Computed values

compound & symmetry & system & theory & remark & magnetic moment per atom [μ_B/atom] \\
\hline
TlOsBr$_6$ & R$\bar{3}$m, rhombohedral & +0.75% uniaxial strain along [11-20] & PBEsol & - & 0.00 \\
In$_3$Rh$_2$Fe & P4/mmm, tetragonal & - & vdW-DF-cx & not the ground state & 0.38 \\
Au$_5$VAs & P4/mmm, tetragonal & - & LDA & not the ground state & 0.34 \\
SnNiCo$_2$ & P4/mmm, tetragonal & - & PBEsol & - & 0.53 \\
OsSc$_2$LiO$_6$ & P2$_1$/c, monoclinic & +1.5% biaxial strain in the (001) plane & HSE06 & - & 0.30 \\
AlFeRuZr & F$\bar{4}$3m, cubic & - & r2SCAN & - & 0.22 \\
Pb$_2$Co$_2$Ba & I4/mmm, tetragonal & - & PBEsol & - & 0.20 \\
Ga$_2$Cr$_2$La & I4/mmm, tetragonal & - & PBEsol & - & 0.00 \\
PdFeCo$_2$ & P4/nmm, tetragonal & - & HISS & - & 1.80 \\
RhCs$_2$F$_6$ & P$\bar{3}$m1, trigonal & - & PBEsol & - & 0.11 \\
Ga$_2$AuRh$_4$Fe & P4/mmm, tetragonal & - & MGGAC & - & 0.63 \\
MnB$_4$ & Immm, orthorhombic & +0.5% biaxial strain in the (001) plane & r2SCAN & - & 0.13 \\
CuNi & Pm$\bar{3}$m, cubic & - & HSE06 & - & 0.30 \\
UNi2Si2 & P4/nmm & - & PBEsol & - & 0.31 \\
ReMo₃S₇Se & No. 156 & - & r²SCAN+D3(BJ) & - & 0.06 \\
CeZnIn & P63/mmc & +2.25% biaxial strain in the (11-20) plane, other dimensions held & r2SCAN & doubtful: it relaxed to a cell whose proportions differ from the given one's by over 8% & 0.41 \\
Mn3Cu2Zn3 & Immm & - & PBEsol & - & 1.09 \\
Al$_4$Ir$_3$Co$_2$ & Pmmm, orthorhombic & - & mBEEF & - & 0.48 \\
Ta3Nb2CrC6 & P3m1 & - & r2SCAN & - & 0.18 \\
NiPtBa$_2$O$_6$ & Fm$\bar{3}$m, cubic & - & OFR2 & - & 0.40 \\
Cu$_3$Ni$_4$Co & P2/m, monoclinic & +2% biaxial strain in the (001) plane, other dimensions held & r2SCAN & - & 0.49 \\
ZnNiRhMn & Pmmm, orthorhombic & - & HSE06 & - & 1.23 \\
Ni$_4$Pt$_7$ & P$\bar{1}$, triclinic & -2% biaxial strain in the (010) plane & r2SCAN & - & 0.53 \\
Ti2W3O12 & Pbcn & - & r2SCAN & - & 0.12 \\